Computed values

compound	space group	functional	calculated Eg [eV]
InGaAlP3	P3m1	LDA (VWN)	0.97